- hexagonal GaN, complex formed by cadmium incorporated on the gallium sublattice and scandium incorporated on the gallium sublattice, charge 0, spin 1/2, about Cs symmetry, nucleus: Sc with 4 N at 2.04 to 2.07 Å, part of the defect, 5.2 Å from the atom with the most spin: r²SCAN on HSE06 geometries (remark: transition-metal guests' couplings missed their lab check) isotropic ⁴⁵Sc hyperfine coupling constant A_iso 7.05 MHz, b(⁴⁵Sc) (where A_∥ = a + 2b) 1.91 MHz